Simulation summary

Formula	Symmetry	System	Functional	Remark	Fermi contact term for ⁶⁹Ga [MHz]	Dipolar hyperfine coupling T(⁶⁹Ga) (A∥ = A_iso + 2T) [MHz]
wurtzite GaN	P63mc	Sc_Ga–Fe_Ga pair, charge 0, spin 5/2, about C1 symmetry, nucleus: Ga with 4 N at 1.93 to 1.96 Å, 3.21 Å from the atom with the most spin	DD-PBE0 on HSE06 geometries	the isotropic part lacks core polarization	7.96	1.16
β-Ga2O3	C2/m	Ca on Ga's site next to F on O's site, charge +1, spin 1/2, on the O site with 3 Ga at a mean 1.91 Å and the Ga site with 6 O at a mean 2.00 Å, about C1 symmetry, nucleus: Ga with 6 O at 1.93 to 2.07 Å, 2.07 Å from the atom with the most spin	PBEsol on HSE06 geometries	the isotropic part lacks core polarization	-37.5	-0.34